| Formula | Symmetry | Case | Functional | Remark | Result |
|---|---|---|---|---|---|
| Ba3SrNb2O9 | P63/mmc | electrons | HSE06+SOC | - | maximum PF/τ at 300 K 18 ×10¹⁰ W/(m K² s); maximum PF/τ at 600 K 30 ×10¹⁰ W/(m K² s); maximum PF/τ at 900 K 35 ×10¹⁰ W/(m K² s) |
| CaPdF5 | C2/c | - | r2SCAN shifted to the HSE06 gap | - | n∞ 1.73; index of refraction n for 589 nm light 1.84; Abbe number 6.2 |
| KBaPO4 | Pnma | at 300 K | r²SCAN | - | lattice contribution to the thermal conductivity 1.3 W/m·K; κL (isotopically pure) 1.3 W/m·K; heat-capacity-weighted mean anharmonic linewidth relative to frequency (%) 2.9 |
| Zr2NiP2 | P63/mmc | holes in the valence band | HSE06+SOC | - | S (300 K, doping 1e+19 cm⁻³) -7 uV/K |
| Ca3SbAs | Pmmn | - | HSE06+SOC | - | intrinsic Seebeck coefficient at 600 K -94 uV/K |
| Ba2HgWO6 | C2/m | - | r²SCAN | - | mercury electric field gradient (Vzz) 3.22 ×10²¹ V/m²; EFG asymmetry parameter η at the Hg site 0.36 |
| K2MgRuH6 | P-3m1 | at 300 kelvin | r²SCAN | - | median lifetime of heat-carrying phonons 6.0 ps |
| Ta2O5 | Cm | oxygen interstitial, at the allowed chemical potentials that minimize its formation energy | r2SCAN with HSE06 band edges | further charges may be stable | formation energy in the +3 charge state with the Fermi level at the valence band maximum -1.43 eV; formation energy in the +2 charge state with the Fermi level at the valence band maximum -0.76 eV |
| Hf3CoIrCuAl3 | P-6 | - | r²SCAN | - | hafnium electric field gradient (Vzz) 19.4 ×10²¹ V/m²; Hf NQCC (absolute value) 1582 MHz; highest pure quadrupole resonance frequency of hafnium 339 MHz |
| YMn3Ni2 | Amm2 | - | r²SCAN | - | Y 4d PDOS per atom integrated over occupied states 2.3; DOS-weighted average of E − EF over occupied Y 4d states -2.26 eV; Mn 3d PDOS per atom integrated over occupied states 5.6; DOS-weighted average of E − EF over occupied Mn 3d states -3.19 eV; Ni 3d PDOS per atom integrated over occupied states 8.9; DOS-weighted average of E − EF over occupied Ni 3d states -2.03 eV |
| Cr3Re gate on amorphous SiO2 | - | - | r²SCAN | a learned potential made the glass | work of separation W_sep without relaxation 1.660 J/m^2 |
| K2ReBrCl6 | P1 | - | r2SCAN+rVV10 shifted to the HSE06 gap | - | index of refraction n for 589 nm light 1.50 |
| P63/mmc PtSb(10-10) on C2/c Bi2Se3O10(110) | - | - | r2SCAN+rVV10 with HSE06 band edges | this method failed a lab check: a barrier's change between two metals on one substrate | electron Schottky barrier 0.90 eV |
| Ba3NS | C2/c | - | r2SCAN+rVV10 shifted to the HSE06 gap | - | refractive index at 589 nm in a direction 9° from the a axis 2.41; principal refractive index at 589 nm (axis nearly normal to the ab plane) 3.09 |
| CuI(110) (F-43m)/SiO2(01-11) (P3221) interface | - | - | r2SCAN+rVV10 with HSE06 band edges | - | valence band lineup (CuI measured from SiO2) 3.79 eV; conduction band lineup (CuI measured from SiO2) -1.52 eV |
| monoclinic HfO2 | P21/c | oxygen–niobium complex (O_{i}–Nb_{Hf}) | r²SCAN | - | metastable transition level ε(0/-1) measured from the VBM 1.03 eV |
| Fe3Ir | Pmmn | - | r2SCAN+SOC | - | orbital moment μL of Ir for b-axis magnetisation 0.000 μ_B; local orbital moment on Ir for spin quantisation along the a axis 0.006 μ_B |
| Ti(0001) on MoSi2(001) (molybdenum disilicide structure) | - | - | r2SCAN+rVV10 | this method failed its lab check | wetting angle 32 degrees |
| LaScSi | I4/mmm | neutral missing lanthanum atom, under lanthanum-rich conditions | r²SCAN | ends as Sc on La's site beside a vacancy of Sc | defect formation enthalpy ΔHf 2.32 eV |
| Ag2SiO3(001) (P212121) grown on K2PtCl4(001) (P4/mmm) | - | - | r2SCAN+rVV10 | - | work of interfacial separation 0.66 J/m^2; dipole potential step across the interface 2.59 eV |
| LaSe2 | P21/c | - | HSE06+SOC | - | intrinsic σ/τ along the most conductive axis at 300 K 1.5e-05 ×10¹⁸ per Ω m s; electrical conductivity divided by relaxation time (undoped, second-best conducting axis, 300 K) 9.7e-06 ×10¹⁸ per Ω m s |
| C7H13Cl3HgN2 | Cc | - | r2SCAN+rVV10 | - | mercury electric field gradient (Vzz) -30.8 ×10²¹ V/m²; EFG asymmetry parameter η at the Hg site 0.76; Hg NQCC (absolute value) 288 MHz; highest pure quadrupole resonance frequency of mercury 158 MHz |
| CaGeO3 wollastonite | P-1 | N on O's site, site 2i at 0.26 0.32 0.27, in the growth that favours it most | r2SCAN with HSE06 band edges | - | formation energy in the +2 charge state with the Fermi level at the valence band maximum -0.58 eV |
| CaEu2IrO6 | P21/c | - | r²SCAN | - | Ir NQCC (absolute value) 215 MHz; highest pure quadrupole resonance frequency of iridium 110 MHz |
| LaAsTe(001) (Pnma)/AlInAs2(001) (P-4m2) [zincblende (100)] interface | - | - | r2SCAN+rVV10 with HSE06 band edges | - | valence band lineup (LaAsTe measured from AlInAs2) -0.11 eV |
| NaZnAs | P4/nmm | - | HSE06+SOC | - | Seebeck tensor component Saa at 600 K without doping -421 uV/K; Seebeck tensor component Saa at 900 K without doping -254 uV/K; thermoelectric power of the undoped crystal parallel to the c axis at 600 K -889 uV/K; thermoelectric power of the undoped crystal parallel to the c axis at 900 K -616 uV/K |
| TaNb2VTe8 | R3m | - | r2SCAN+SOC | - | local orbital moment on Ta for spin quantisation along the a axis 0.007 μ_B; local orbital moment on V for spin quantisation along the a axis 0.010 μ_B |
| MnFe2Ir5 | Pbam | - | r2SCAN+SOC | - | local orbital moment on Fe for spin quantisation along the a axis 0.077 μ_B |
| Rb2LiNiCl6 | P-3m1 | - | HSE06 | - | largest magnitude of the magnetisation integrated over one Ni-centred atomic sphere 1.26 μ_B |
| CuAu3Te2 | R-3m | - | r2SCAN+rVV10 | - | Au NQCC (absolute value) 564 MHz; highest pure quadrupole resonance frequency of gold 285 MHz |
| Cu2IrGa | P4/mmm | - | r²SCAN | - | iridium electric field gradient (Vzz) -18.2 ×10²¹ V/m²; EFG asymmetry parameter η at the Ir site 0.00 |
| Ca8CuZn2 | C2/m | - | r²SCAN | - | copper electric field gradient (Vzz) 1.08 ×10²¹ V/m²; EFG asymmetry parameter η at the Cu site 0.59; Cu NQCC (absolute value) 5.74 MHz; highest pure quadrupole resonance frequency of copper 3.03 MHz; zinc electric field gradient (Vzz) -2.50 ×10²¹ V/m²; EFG asymmetry parameter η at the Zn site 0.31 |